DFT results

With HSE06 hybrid DFT, we obtain for Al$_{2}$HfN$_{4}$Zn (No. 121) a mean electron mass of 0.46 electron masses. Calculations on Ga$_{2}$N$_{3}$P$_{3}$Sb$_{4}$ (No. 156) with r²SCAN+SOC yield a volume of 21 Å³ per atom. With DFT (PBEsol), we obtain for Ti5Co4Ag (P4/mmm) (+1.5% uniaxial strain along [110]) a volume of 13 Å³ per atom. With MS-B86bl, we obtain for TaPtSi (Pnma) a density of states within about 0.4 eV of the Fermi level of 0.507 states/eV per atom. With PET-OMat-S (machine-learned potential), we obtain for Co$_{7}$V$_{5}$ (No. 12) (remark: without LO-TO splitting) a top optical phonon of 295 cm⁻¹. With HSE06 hybrid DFT, we obtain for MnB4 (Immm) a net moment of 0.1 μB per atom. With HSE06 hybrid DFT, we obtain for MoPd2Ag (No. 123) (at 16 GPa) a net moment of 0.8 μB per atom. Calculations on TeZn (No. 181) (-2.4% (11$\bar{2}$0) biaxial strain) with DFT (PBEsol) yield a computed smallest direct gap of 0.383 eV. In experiments on unstrained TeZn (F-43m), the band gap is 2.2 eV (approximate). Calculations on BaCu$_{4}$Se$_{3}$ (No. 63) (-1.5% (100) biaxial strain) with DFT-LDA (remark: doubtful: the gap is so narrow that the bands may be crossed or inverted) yield a computed band gap of 0.1 eV. Calculations on zinc-blende GaN with GLLB-SC yield a hole mass (harmonic mean over directions) of 0.406 m_e. In the lab, GaN (wurtzite, P63mc) shows a hole mass of 0.8 m_e. Calculations on CeRu2As2 (No. 139) (on the lattice of CeRu2P2) with r2SCAN meta-GGA yield a density of states within about 0.2 eV of the Fermi level of 0.789 states/eV per atom. Calculations on Fe$_{7}$Hf$_{4}$MnTa$_{4}$ (No. 215) with r²SCAN+SOC yield a computed band gap of 0.0 eV. Calculations on CoAgAu5 (R3m) (no spin) with DFT (PBEsol) yield a lattice constant a of 2.841 Å, a lattice constant c of 48.19 Å, a density of 17.03 g/cm³ and a mean distance to the nearest neighbour of 2.746 Å. Calculations on Zn6GaAl (Amm2) with DFT (PBEsol) yield a volume of 15 Å³ per atom. Calculations on HgSeTeZn (No. 5) (ordered, space group P1, 50% unlike pairs) with Stillinger-Weber (force field) yield a volume of 28 Å³ per atom. Calculations on thortveitite-type O$_{7}$Sc$_{2}$Si$_{2}$ (P = 7.5 GPa) with r2SCAN meta-GGA yield a computed smallest direct gap of 5.356 eV.